Crystal & Space group & Method & Energy of formation [eV per atom] \\
\hline
SnF$_3$ & P6/mmm & r2SCAN+rVV10 & -2.43 \\